| formula | space group | method | remark | net magnetization [μB per atom] |
|---|---|---|---|---|
| Pd6CoCr | P4/mmm | DFT-HSE06 | not the ground state | 0.95 |